With DD-PBE0 on HSE06 geometries, we obtain for Mn on Ga's site next to interstitial Be in wurtzite GaN (P63mc) (charge +1, spin 5/2, about Cs symmetry, nucleus: Ga with 4 N at 1.88 to 2.03 Å and 1 Be at 2.27 Å, 3.6 Å from the atom with the most spin, mean of 2 alike) (remark: the isotropic part lacks core polarization) a Fermi contact term for ⁶⁹Ga of 9.64 MHz and a Ga-69 dipolar hyperfine constant A_dip (A∥ = A_iso + 2A_dip) of 0.60 MHz.